formula; symmetry; system; method; result
monoclinic Mg₂Nb₂O₇; C2/c; temperature: 300; Boltzmann equation in the hybrid HSE06; "mean lattice thermal conductivity at 300 K by the Boltzmann equation in HSE06 6.24 W/(m K); lattice thermal conductivity in its worst direction at 300 K by the Boltzmann equation in HSE06 5.81 W/(m K); ratio of the best direction's lattice thermal conductivity to the worst's at 300 K by the Boltzmann equation in HSE06 1.19; mean width of the phonons, as a share of their frequency, at 300 K by the Boltzmann equation in HSE06 1.91 %; share of the lattice thermal conductivity that is tunnelling between modes at 300 K by the Boltzmann equation in HSE06 11.45 %"
PtSi2; Cmce; no spin; DFT-r2SCAN; volume 15.5 Å³/atom